According to rev-vdW-DF2, V2AgCu (P4mm) has a formation energy of 0.21 eV per atom.